formula  case  method  remark  activation barrier from the separately adsorbed reactants [eV]
elementary step cyclo[CH(O)CHCHCHCHCH]* + O* -> cyclo[CCHCHCH(O)CHCH]* + OH* on the Mo(110) surface  -  optB88-vdW//rev-vdW-DF2  the same calculation in rev-vdW-DF2 missed its lab check  1.76
reaction Ru(C6H6)(chd)* + O* → Ru(C6H6)* + cyclo[CH(O)CH2CH2CHCHCH]* on Ru(10-15)  chd: 1,3-cyclohexadiene  optB88-vdW//rev-vdW-DF2  the same calculation in rev-vdW-DF2 missed its lab check; only an estimate, as no saddle converged  1.79
adsorbed HF + adsorbed O → adsorbed OH + adsorbed F over Rh(111)  -  optB88-vdW//rev-vdW-DF2  the same calculation in rev-vdW-DF2 missed its lab check; a lower minimum lies just before the saddle  0.05
the reaction CH2CCH* + O* → CH2CC* + OH* on Ir(211)  -  rev-vdW-DF2  this method missed its lab check  1.81